Q: What does SCAN0 give for As at the Se position (As_Se) in RbFeSe2 [No. 15] (1 of 16 replaced)?
A: The net spin moment of the cell is 1 μB and the largest spin moment on one atom is 3.818 μB.

Q: What does PBEsol+DMFT give for Cr at the Cu position (Cr_Cu) in Cu2CdGeTe4 [No. 121] (1 of 8 replaced)?
A: The largest lasting moment of a d shell in the paramagnet is 4.670 μB and the largest instantaneous moment of a d shell is 4.708 μB.

Q: What does r²SCAN+SOC give for Au at the Si position (Au_Si) (next to 4 Si and 4 Zr) in ZrSi2 [No. 15] (1 of 20 replaced)?
A: The density of states within about 0.4 eV of the Fermi level is 0.230 states/eV per atom.

Q: What does HSE03 give for the ordered PbS0.25Se0.5Te0.25 (11-20) surface [No. 160] (t_film = 8.7 Å)?
A: The electron affinity is 3.36 eV.

Task: estimate the sX-LDA result for the (111) surface of vacancy-ordered double perovskite Rb2ZrCl6 [Fm-3m] (17.5 Å film).
Answer: calculated band gap 4.66 eV

Q: What does DD-RSH-CAM give for a neutral vacant Ge site (Va_Ge) in HfGe2SiO8 [No. 12] (24-atom simulation cell) (remark: doubtful)?
A: The calculated widest gap near the Fermi level is 4.361 eV.

Q: What does GGA-PBEsol give for the BaRhCu2 (11-20) surface [No. 166] (t_film = 4.3 Å)?
A: The density of states within about 0.2 eV of the Fermi level is 0.610 states/eV per atom.

Q: What does B3PW91 give for Al5B20C2N23 [No. 1] (closely spaced dopants)?
A: The calculated widest gap near the Fermi level is 4.675 eV and the calculated gap between filled and empty levels is 4.675 eV.

Q: What does r²SCAN+rVV10 give for the MgLaNiAl (110) surface [No. 36] (t_film = 7.9 Å)?
A: The density of states within about 0.2 eV of the Fermi level is 0.696 states/eV per atom.

Task: estimate the PET-OMAD-S (machine-learned potential) result for Ca2Ag [No. 62].
Answer: energy of formation -0.20 eV per atom

Q: What does GGA-PBEsol give for Zr2ZnIn [P4/mmm]?
A: The lowest optical phonon at the zone centre (negative if imaginary) is 98.11 cm⁻¹.

Q: What does HSE give for neutral Te on the Pd site (Te_Pd) in Pd2Te3 [No. 166] (Te-rich environment, 35 atoms per supercell) (remark: doubtful: it includes the strain energy of another functional's geometry)?
A: The defect formation energy is -0.08 eV.

Q: What does LDA give for the ordered Cs0.4Li0.6I (010) surface [No. 12] (t_film = 9.3 Å)?
A: The ionization potential is 5.60 eV.

Task: estimate the r²SCAN result for the Ti2RhN (11-20) surface [No. 166] (t_film = 4.4 Å).
Answer: mean distance to the nearest neighbour 2.144 Å, distance between the film's outermost nuclei 2.898 Å and shortest distance between two atoms 1.958 Å

Task: estimate the r²SCAN result for the B1 NpTe (110) surface (t_film = 4.3 Å).
Answer: surface energy 0.59 J/m²

Task: estimate the HISS result for the Pb4SnSe2Te3 (010) surface [No. 12] (t_film = 8.9 Å).
Answer: calculated smallest direct gap 1.635 eV